When Ge5Si3 in P3m1 (+1.6% uniaxial strain along [1-100], other dimensions held) is calculated with DFT (PBEsol), the avg. NN distance r_NN is 2.416 Å, the shortest center-to-vertex distance in the Ge coordination polyhedron is 2.401 Å and the distance from germanium to the furthest atom in its first coordination sphere is 2.481 Å. We ran DFT (PBE) on PdNi9Al2 in P4/mmm (-3% (001) biaxial strain, out-of-plane dimension fixed) and found that its avg. NN distance r_NN is 2.469 Å, its shortest center-to-vertex distance in the Al coordination polyhedron is 2.469 Å and its distance from aluminum to the furthest atom in its first coordination sphere is 2.477 Å. When BaSrTi2O6 in Amm2 (+3% biaxial strain in the (001) plane, other dimensions held) is calculated with DFT (PBEsol), the avg. NN distance r_NN is 2.063 Å, the shortest center-to-vertex distance in the Sr coordination polyhedron is 2.640 Å and the distance from strontium to the furthest atom in its first coordination sphere is 2.952 Å. When Nb6AlSb in Pm-3 (+1.5% uniaxial strain along [111], other dimensions held) is calculated with DFT (PBE), the avg. NN distance r_NN is 2.673 Å, the shortest center-to-vertex distance in the Sb coordination polyhedron is 2.960 Å and the distance from antimony to the furthest atom in its first coordination sphere is 2.960 Å. We ran DFT (PBE) on WVB2 in Pmm2 (in the WVC2 lattice) and found that its avg. NN distance r_NN is 2.136 Å and its average distance from the B site to its 6 nearest neighbors is 2.169 Å. When Ti2IrCu in P21/m (on the lattice of Ti2CoCu) is calculated with DFT-LDA, the avg. NN distance r_NN is 2.477 Å and the average distance from the Ir site to its 4 nearest neighbors is 2.495 Å. When MnVO4 in Cmcm (+3% uniaxial deformation along [100], cell otherwise fixed) is calculated with DFT-LDA, the avg. NN distance r_NN is 1.748 Å, the shortest center-to-vertex distance in the Mn coordination polyhedron is 1.860 Å and the distance from manganese to the furthest atom in its first coordination sphere is 1.924 Å. We ran DFT (PBE) on thortveitite-type In2Ge2O7 in C2/m (+3.6% (010) biaxial strain, out-of-plane dimension fixed) and found that its avg. NN distance r_NN is 1.867 Å, its shortest center-to-vertex distance in the Ge coordination polyhedron is 1.766 Å and its distance from germanium to the furthest atom in its first coordination sphere is 1.813 Å. When TiSiN2O in P2_1 (+4.5% (001) biaxial strain, out-of-plane dimension fixed) is calculated with r2SCAN meta-GGA, the avg. NN distance r_NN is 1.748 Å, the shortest center-to-vertex distance in the Si coordination polyhedron is 1.663 Å and the distance from silicon to the furthest atom in its first coordination sphere is 1.782 Å. When Al2B2N2AsP in P-6m2 (+3.6% shear, axes [11-20] and [0001]) is calculated with PBE+D3(BJ), the avg. NN distance r_NN is 1.851 Å, the shortest center-to-vertex distance in the As coordination polyhedron is 1.851 Å and the distance from arsenic to the furthest atom in its first coordination sphere is 1.851 Å. When InGaAlAs3 in Imm2 (+3% (100) biaxial strain, out-of-plane dimension fixed) is calculated with DFT (PBE), the avg. NN distance r_NN is 2.567 Å, the shortest center-to-vertex distance in the In coordination polyhedron is 2.689 Å and the distance from indium to the furthest atom in its first coordination sphere is 2.703 Å. We ran DFT (PBE) on Sc2InAl2N5 in R-3m (-3.6% (11-20) biaxial strain, out-of-plane dimension fixed) and found that its avg. NN distance r_NN is 2.083 Å, its shortest center-to-vertex distance in the Sc coordination polyhedron is 2.157 Å and its distance from scandium to the furthest atom in its first coordination sphere is 2.185 Å. When Ba2TiVS6 in P-3m1 (+2% (0001) biaxial strain, out-of-plane dimension fixed) is calculated with DFT (PBE), the avg. NN distance r_NN is 2.601 Å, the shortest center-to-vertex distance in the Ba coordination polyhedron is 3.419 Å and the distance from barium to the furthest atom in its first coordination sphere is 3.561 Å. When Rb2CuBiF6 in P4/mmm (in the K2CuBiF6 lattice) is calculated with DFT (PBEsol), the avg. NN distance r_NN is 2.341 Å and the average distance from the Rb site to its 4 nearest neighbors is 2.810 Å. We ran r2SCAN meta-GGA on delafossite CuTaN2 (+2.4% (0001) biaxial strain, out-of-plane dimension fixed) and found that its avg. NN distance r_NN is 1.934 Å, its shortest center-to-vertex distance in the N coordination polyhedron is 1.869 Å and its distance from nitrogen to the furthest atom in its first coordination sphere is 1.869 Å. We ran DFT (PBE) on Ba3Mg2Ta3Sb10 in Amm2 (in the Ba3Mg2Zr3Sb10 lattice) and found that its avg. NN distance r_NN is 2.997 Å and its mean distance between the Ta site and its first-shell neighbors is 3.224 Å. When a sheet of BiPS3 is calculated with DFT (PBE), the avg. NN distance r_NN is 2.347 Å, the vertical distance between the top and bottom atoms is 6.739 Å, the cell parameter a is 3.662 Å, the length of lattice vector b is 13.61 Å and the average distance from the P site to its 3 nearest neighbors is 2.245 Å. We ran DFT (PBEsol) on InGaP2 in Pmn2_1 (+2% uniaxial deformation along [100], cell otherwise fixed) and found that its avg. NN distance r_NN is 2.407 Å, its shortest center-to-vertex distance in the In coordination polyhedron is 2.534 Å and its distance from indium to the furthest atom in its first coordination sphere is 2.555 Å. We ran r2SCAN meta-GGA on ZrAs2 in Pnma (+2.25% shear strain between [100] and [010]) and found that its avg. NN distance r_NN is 2.705 Å, its shortest center-to-vertex distance in the Zr coordination polyhedron is 2.784 Å and its distance from zirconium to the furthest atom in its first coordination sphere is 2.976 Å. We ran DFT (PBEsol) on GeTa4C4Sn in P3m1 (+1.12% shear, axes [11-20] and [1-100]) and found that its avg. NN distance r_NN is 2.135 Å, its shortest center-to-vertex distance in the Ge coordination polyhedron is 2.664 Å and its distance from germanium to the furthest atom in its first coordination sphere is 2.758 Å. We ran DFT (PBEsol) on NaAgH2O2 in Pma2 (+2.4% (010) biaxial strain, out-of-plane dimension fixed) and found that its avg. NN distance r_NN is 1.400 Å, its shortest center-to-vertex distance in the O coordination polyhedron is 0.983 Å and its distance from oxygen to the furthest atom in its first coordination sphere is 0.989 Å. When KLaHf2O6 in Fm-3m (in the KLaTi2O6 lattice) is calculated with DFT (PBEsol), the avg. NN distance r_NN is 2.104 Å and the average distance from the Hf site to its 6 nearest neighbors is 1.943 Å. We ran DFT (PBEsol) on InN (-3.6% (11-20) biaxial strain, out-of-plane dimension fixed) and found that its avg. NN distance r_NN is 2.106 Å, its shortest center-to-vertex distance in the In coordination polyhedron is 2.106 Å and its distance from indium to the furthest atom in its first coordination sphere is 2.115 Å. We ran DFT (PBE) on CdMn2ZnTe4 in R3m (+1.6% uniaxial strain along [11-20], other dimensions held) and found that its avg. NN distance r_NN is 2.744 Å, its shortest center-to-vertex distance in the Zn coordination polyhedron is 2.694 Å and its distance from zinc to the furthest atom in its first coordination sphere is 2.765 Å. We ran DFT (PBE) on a sheet of Ca2SnSe6O and found that its avg. NN distance r_NN is 2.460 Å, its vertical distance between the top and bottom atoms is 4.123 Å, its cell parameter a is 7.435 Å and its mean distance between the Ca site and its first-shell neighbors is 2.844 Å. When Ba3NAs in Pm-3m (+1% uniaxial strain along [111], other dimensions held) is calculated with r2SCAN meta-GGA, the avg. NN distance r_NN is 2.938 Å, the shortest center-to-vertex distance in the As coordination polyhedron is 3.827 Å and the distance from arsenic to the furthest atom in its first coordination sphere is 3.853 Å. We ran DFT (PBEsol) on Cs2CuScCl6 in P-3m1 (on the lattice of Cs2CuAlCl6) and found that its avg. NN distance r_NN is 2.693 Å and its average distance from the Sc site to its 6 nearest neighbors is 2.473 Å. When a 2D sheet of HfTiSe2Te2 (under an in-plane biaxial strain of +1%) is calculated with DFT (PBE), the avg. NN distance r_NN is 2.677 Å, the vertical distance between the top and bottom atoms is 3.318 Å, the shortest center-to-vertex distance in the Se coordination polyhedron is 2.583 Å and the distance from selenium to the furthest atom in its first coordination sphere is 2.653 Å. We ran DFT (PBE) on WMo in P4/mmm (in the WRu lattice) and found that its avg. NN distance r_NN is 2.755 Å and its average distance from the Mo site to its 12 nearest neighbors is 2.769 Å. When Ga2AsSb in Pmm2 (on the lattice of Al2AsSb) is calculated with DFT (PBEsol), the avg. NN distance r_NN is 2.683 Å and the mean distance between the Ga site and its first-shell neighbors is 2.830 Å. When a 2D sheet of HfTiMoS6 (in the HfSnMoS6 lattice) is calculated with DFT (PBEsol), the avg. NN distance r_NN is 2.474 Å, the vertical distance between the top and bottom atoms is 2.751 Å and the average distance from the Ti site to its 6 nearest neighbors is 2.465 Å. We ran DFT (PBE) on MgAu4Sn in F-43m (in the MgCu4Sn lattice) and found that its avg. NN distance r_NN is 2.650 Å and its average distance from the Au site to its 6 nearest neighbors is 2.509 Å.